Q: What does PET-OMat-S (machine-learned potential) give for Ga3AlN2As2 (Pm)?
A: The formation energy is -0.3 eV atom⁻¹.

Task: estimate the r2SCAN result for Lu₆MnAs₂ (P6̄2m).
Answer: formation energy -0.7 eV atom⁻¹

Task: estimate the rVV10 result for C₁₂Cl₈N₄O₂ (C2/m).
Answer: formation energy 0.0 eV atom⁻¹

Task: estimate the AM05 result for Co₇AuIn₄ (P6̄m2) (remark: doubtful: it includes the strain energy of another functional's geometry).
Answer: formation energy 0.4 eV atom⁻¹

Task: estimate the HSE06 result for Ta₃W₆Mo₂ (C2/m).
Answer: formation energy -0.1 eV atom⁻¹

Q: What does PET-MAD-S 1.6 (machine-learned potential) give for Hf₄MoSe₅Te₅ (P3m1) (remark: doubtful: it includes the strain energy of another functional's geometry)?
A: The formation energy is -1.0 eV atom⁻¹.

Task: estimate the HSE06 result for Mn5Ga6 (Immm) (remark: doubtful: it relaxed to a cell whose proportions differ from the given one's by over 8%).
Answer: formation energy -0.1 eV atom⁻¹

Q: What does PET-MAD-S 1.6 (machine-learned potential) give for Mg₃SeTe₂ (I4̄m2)?
A: The formation energy is -1.2 eV atom⁻¹.